uncovered (110) face of tantalum, surface Ta atom (bonded to 10 Ta, and to Cl of the adsorbate; 0.1 Å above the adsorbate-free surface's top heavy atom; one of 5 alike) beside reacted TaCl5 (split into Cl3Ta (on Ta) and 2 × Cl (on Ta)), surface concentration Γ = 0.81 nm⁻²; r2SCAN+rVV10 (remark: other products may be lower); d_min(Ta–Ta) 2.79 Å; Ta-Ta bond length (max) 3.42 Å; interatomic distance of the Ta-Cl bond (substrate to adsorbate) 2.57 Å